Within HSE06, tetragonal NdCuGa3 (#107) is found to have a magnetization M of 0.62 μB per atom.
A neutral Pt vacancy in PtPd3In4 (R-3m) (32-atom cell, from the pure elements) was studied in HSE06 (remark: doubtful: it includes the strain energy of another functional's geometry), where its E$_{f}$ equals 1.31 eV.
Within optB86b-vdW, Ir substituting for Cr in TaCr2 (Fd-3m) (1 in 16) is found to have a density of states N(E) averaged over approximately E$_{F}$ ± 0.4 eV of 1.161 states/eV per atom.
rhombohedral Sn$_{2}$Pd$_{4}$ScMg (R$\bar{3}$m) was studied in v2-sregTM, where its calculated VBM–CBM gap equals 0.00 eV.
monoclinic HgMgO$_{2}$(0 0 1) surface (C2/c) (5.3 Å thick layer) was studied in MACE-MPA-0 (machine-learned potential), where its surface formation energy equals 0.27 J m⁻².
rhombohedral Cu$_{3}$Sr(11$\bar{2}$0) surface (R$\bar{3}$m) (6.2 Å thick layer) was studied in N12-SX, where its calculated VBM–CBM gap equals 0.00 eV.
Within PBEsol, triclinic Fe$_{4}$Sb$_{4}$SeS$_{3}$ (P1) is found to have a mean atomic volume of 16.4 Å³/atom.
Rh3Pd (I4/mmm) was studied in r2SCAN, where its mean atomic volume equals 14.0 Å³/atom.
Within rVV10, monoclinic MoTa$_{2}$S$_{5}$Se (Cm) is found to have a compression modulus of 54 GPa.
tetragonal In$_{4}$AgZr$_{5}$(1 1 0) surface (P4/mmm) (8.8 Å thick layer) was studied in optB88-vdW, where its workfunction equals 3.68 eV.
A (11-20) film of Hf4InC2Sb (about 8 Å thick (on the ordered crystal's own axes), with As for the outermost Sb) was studied in HSE06, where its density of states N(E) averaged over approximately E$_{F}$ ± 0.2 eV equals 0.380 states/eV per atom.
Within r2SCAN, cubic AlNiIrZr(1 1 0) surface (F$\bar{4}$3m) (6.6 Å thick layer) is found to have a calculated VBM–CBM gap of 0.00 eV.